First-principles data

* tetragonal intermetallic VCr2Rh5 [I4/mmm, No. 139]: r2SCAN local magnetic moment on V -1.37 μ_B, local magnetic moment on Cr 2.71 μ_B
* tetragonal SnCuSbO6 [P42nm, No. 102]: r2SCAN largest sphere-integrated spin magnetic moment 1.05 μ_B, stabilization energy of the best altermagnetic state over the best competing magnetic state -53 meV per magnetic atom
* hexagonal Cu6ZnGe (copper zinc germanide) [P-6m2, No. 187]: r2SCAN modulus of rigidity 47.7 GPa, E 129 GPa, Poisson's ratio (μ) 0.35, density 8.91 g/cm^3, bulk modulus −V(∂P/∂V) 148 GPa, universal anisotropy factor AU 0.35
* monoclinic Rb4As2S5 [Cm, No. 8]: r2SCAN+rVV10 number of electrons in occupied 4p states per Rb atom 6.0, barycentre of the filled part of the Rb 4p band referenced to the valence band edge Ev -10.46 eV, number of electrons in occupied 4s states per As atom 1.7, barycentre of the filled part of the As 4s band referenced to the valence band edge Ev -10.43 eV, number of electrons in occupied 4p states per As atom 2.9, number of electrons in occupied 3p states per S atom 4.9
* Mg2AgGa2 [C2/m]: r2SCAN resistivity × MFP, worst axis 16.0 ×10⁻¹⁶ Ω m²
* LiErSn [P63mc]: r2SCAN plasma frequency 1.91 eV, rms electron group velocity at EF 4.15 ×10⁵ m/s, λ × ρ0 60.1 ×10⁻¹⁶ Ω m², smallest principal plasma frequency 1.69 eV, highest plasma frequency ωp in any direction 2.01 eV, ρ × λ (best axis) 57.0 ×10⁻¹⁶ Ω m²
* Fe3RhIr2 [Cmmm]: r2SCAN elastic constant C44 158 GPa, elastic constant C55 158 GPa, elastic constant C66 47.1 GPa
* tetragonal intermetallic SrMgIn2 [P4/mmm, No. 123]: r2SCAN bandwidth of hyperbolic dispersion 0.00 eV, average interband ε₂ between 800 and 2500 nm 33